{"compound": "InAl2NP2", "space_group": "Imm2", "system": "neutral In vacancy, 30-atom cell", "method": "HSE06", "calculated widest gap near the Fermi level [eV]": 1.145, "calculated gap between filled and empty levels [eV]": 0.511, "net spin moment of the cell [μB]": 1, "largest spin moment on one atom [μB]": 0.351}
{"compound": "Na₂MgC₂O₆", "space_group": "R3̄", "method": "HSE06", "calculated widest gap near the Fermi level [eV]": 6.552, "calculated gap between filled and empty levels [eV]": 6.552}
{"compound": "Mg₃ZnSe₄", "space_group": "P4̄3m", "system": "point defect Te_Se, 12.5% Te substitution", "method": "DD-r2SCANH", "calculated widest gap near the Fermi level [eV]": 3.561, "calculated gap between filled and empty levels [eV]": 3.561}
{"compound": "AgAlSiS₄", "space_group": "I4̄", "system": "point defect Pb_Al, 1-in-5 replacement", "method": "LDA", "calculated widest gap near the Fermi level [eV]": 1.954, "calculated gap between filled and empty levels [eV]": 0.000}